r2SCAN predicts that a pair made of N substituting for O and Zn substituting for Cu in dicopper oxide in #224 (charge 0, C3v symmetry, local vibrational mode: the highest of 2, mainly a stretch of Zn-N) has a fractional contribution of the defect's nitrogen atom to the kinetic energy of the mode of 0.67, a fraction of the mode's kinetic energy on a Zn atom 1.83 Å from the defect's N atom of 0.18, a fractional contribution to the mode kinetic energy from an O atom in the neighbourhood of the defect of 0.10 and an angle of the mode eigenvector to a ⟨111⟩ axis at the defect's nitrogen atom of 7 deg. harmonic transition-state theory on r2SCAN+rVV10//rev-vdW-DF2 gives HCl* → Cl* + H* on RhAl(110) (Al/Rh-terminated) with 6.9 Cl/nm² preadsorbed (lateral cell area: 1.01 nm²) (remark: the same calculation in rev-vdW-DF2 missed its lab check on clean surfaces' barriers; an adsorbed state may be short-lived) a decadic logarithm of the forward rate coefficient in s⁻¹ at 200 °C of 10.4, a decadic logarithm of the forward rate coefficient in s⁻¹ at 300 °C of 10.9 and a decadic logarithm of the forward rate coefficient in s⁻¹ at 400 °C of 11.2. HSE06 gives a pair made of N substituting for O and Sr substituting for Hf in ferroelectric orthorhombic hafnium dioxide (charge 0, spin 1/2, on the O site with 3 Hf at a mean 2.10 Å, about C1 symmetry, nucleus: Hf with 6 O at 1.99 to 2.25 Å and 1 N at 2.16 Å, 2.16 Å from the atom with the most spin) (remark: the electron may be partly the host's own) a spin density integrated over the atom's Voronoi cell of -0.009 electrons, a p-projected spin magnetization within the atom's PAW sphere of -0.001 electrons and an atomic d spin population ρ_d (PAW sphere) of -0.009 electrons. ωB97X-D3(BJ) predicts that the gas-phase ligand exchange Rh(EtCp)(CO)2 + Al(CH3)3 → Rh(CH3)(CO)2 + Al(EtCp)(CH3)2 has a relative entropy ΔS of the singlet TS in step 1 of 2 at 298 K and 1 bar (separated reactants as zero) of -196.7 J/(mol K) and a ΔZPE‡ relative to separated reactants (singlet path, step 1 of 2) of 3.7 kJ/mol.